A pair made of Hf-site Zr and O-site F in monoclinic HfO2 [No. 14] (charge -1, on the O site with 3 Hf at 2.04 to 2.14 Å) was studied in r2SCAN (remark: such values missed their lab check, which had only other elements; the frozen core may make Hf's shifts 10 to 20% too large), where its initial-state Hf 4f binding-energy shift from the perfect crystal (one atom 2.7 Å from the defect's centre) equals 0.04 eV, its initial-state Hf 4f binding-energy shift from the perfect crystal (one atom 3.2 Å from the defect's centre) equals 0.22 eV, its initial-state Hf 4f binding-energy shift from the perfect crystal (one atom 3.7 Å from the defect's centre) equals -0.34 eV, its initial-state Hf 4f binding-energy shift from the perfect crystal (one atom 3.8 Å from the defect's centre) equals -0.45 eV, its initial-state Hf 4f binding-energy shift from the perfect crystal (one atom 4.0 Å from the defect's centre) equals -0.58 eV and its initial-state Hf 4f binding-energy shift from the perfect crystal (one atom 4.2 Å from the defect's centre) equals -0.80 eV.